First-principles data

Measurements on Si0.5Ge0.5 (alloy, amorphous) find an optical gap of 1.43 eV (film, hydrogenated a-Si,Ge:H, about 50 at.% Ge, magnetron sputtered, Tauc plot). Calculations on zinc-blende SiGe (F-43m) with DFT-r2SCAN yield a computed widest band gap in the vicinity of the Fermi level of 0.773 eV and a computed E_LUMO − E_HOMO of 0.773 eV.